{"formula": "InAl4BAs6", "sg": "P3m1, trigonal", "case": "Sn_As defect (site 4 of 6), substituted fraction x = 1/24", "xc": "HSE06 hybrid DFT", "remark": "doubtful: it includes the strain energy of another functional's geometry", "substitutional energy [eV]": 2.44}
{"formula": "FeSb4", "sg": "C2", "case": "Ru substituting for Fe, 1 in 6", "xc": "HSE06 hybrid DFT", "substitutional energy [eV]": -1.99}
{"formula": "rutile-type SiO2", "case": "Re_Si defect, substituted fraction x = 1/16", "xc": "vdW-DF-cx", "remark": "doubtful: it includes the strain energy of another functional's geometry", "substitutional energy [eV]": 5.99}
{"formula": "enargite-type Cu3SbS4", "case": "Ti_Sb defect, substituted fraction x = 1/4", "xc": "r2SCAN+SOC", "remark": "doubtful: it includes the strain energy of another functional's geometry", "substitutional energy [eV]": -3.67}
{"formula": "KNaCd2Sb2", "sg": "P-3m1, trigonal", "case": "Cs_K defect, substituted fraction x = 1/4", "xc": "MACE-MPA-0 (machine-learned potential)", "substitutional energy [eV]": -0.01}
{"formula": "RuCu3Al6", "sg": "P3m1, trigonal", "case": "In_Al defect (site 1 of 6), substituted fraction x = 1/18", "xc": "OFR2", "remark": "doubtful: it includes the strain energy of another functional's geometry", "substitutional energy [eV]": 0.63}
{"formula": "Sn3Ge2Si2", "sg": "P1, triclinic", "case": "Al_Si defect (next to 3 Ge and 1 Si), substituted fraction x = 1/8", "xc": "DFT-LDA", "substitutional energy [eV]": -0.11}
{"formula": "Pd2Si", "sg": "P31m, trigonal", "case": "As_Si defect (site 2 of 2), substituted fraction x = 1/9", "xc": "DFT (PBEsol)", "substitutional energy [eV]": 0.82}
{"formula": "WRh3", "sg": "P63/mmc, hexagonal", "case": "Cu_W defect, substituted fraction x = 1/6", "xc": "DFT (PBEsol)", "substitutional energy [eV]": 1.41}
{"formula": "GaAl2BP4", "sg": "Amm2, orthorhombic", "case": "Si_Al defect, substituted fraction x = 1/8", "xc": "DFT-LDA", "remark": "doubtful: it includes the strain energy of another functional's geometry", "substitutional energy [eV]": 1.19}
{"formula": "wolframite-type GaTaO4", "sg": "P2/c", "case": "Zr substituting for Ga, 1 in 4", "xc": "DFT (PBEsol)", "substitutional energy [eV]": -2.86}
{"formula": "In5P2AsSb2", "sg": "I-4m2, tetragonal", "case": "Sn_In defect (next to 2 P and 2 Sb), substituted fraction x = 1/25", "xc": "r2SCAN meta-GGA", "remark": "doubtful: the k-mesh, or the interpolation on it, may be too coarse", "substitutional energy [eV]": 0.91}